| formula | symmetry | case | functional | result |
|---|---|---|---|---|
| AuRh₄Sb₁₂ | Im3̄, cubic | - | r2SCAN | volume 24 Å³/atom |
| Mo₂W₂Ta | P4/mmm, tetragonal | without spin polarization | r2SCAN | density 15.25 g/cm³; cohesive energy 7.13 eV/atom; states at Fermi level 0.383 per eV per atom |
| Al₇C₃N₃(0001) | P6₃mc, hexagonal | - | r2SCAN | surface energy 1.2 J/m2 |
| Al₃GaN₄ | Pmn2₁, orthorhombic | - | r²SCAN+rVV10 | density 4.05 g/cm³; energy above competing phases 2 meV/atom; cohesive energy 5.62 eV/atom |